dissociative attachment of a free electron to FeI₃ (gas phase, products FeI₂⁻ and I) by ωB97M-V//ωB97X-D3(BJ) (remark: not checked against measurements; unsure, as CCSD(T) disagrees) -> thermochemical threshold at 0 K -1.63 eV
gas-phase dissociative electron attachment e⁻ + ZnEt(OSiMe3) → ZnEt + OSiMe3⁻ by B2GP-PLYP-D3(BJ)//ωB97X-D3(BJ) (remark: not checked against measurements) -> thermochemical threshold at 0 K 1.67 eV
dissociative attachment of a free electron to W(O)H (gas phase, products WH⁻ and O) by B2GP-PLYP-D3(BJ)//ωB97X-D3(BJ) (remark: not checked against measurements; spin-contaminated) -> thermochemical threshold at 0 K 6.53 eV
the gas-phase dissociative electron attachment e⁻ + GeOF2 → GeF2⁻ + O by ωB97M-V//ωB97X-D3(BJ) (remark: not checked against measurements) -> thermochemical threshold at 0 K 2.02 eV